Computed values

ordered InSb0.5As0.5 (P-4m2), Sb 3d5/2 core-level photoemission by DFT-HSE06 => core-level binding energy referenced to the Fermi level 524.63 eV
Ga4As3N (P-43m), As 3d5/2 core-level photoemission by DFT-HSE06 => core-level binding energy referenced to the Fermi level 39.83 eV